First-principles data

Formula & Space group & Functional & Calculated band gap [eV] \\
\hline
La6NiRhIr2 & R3, #146 & DFT (r2SCAN) & 0.00 \\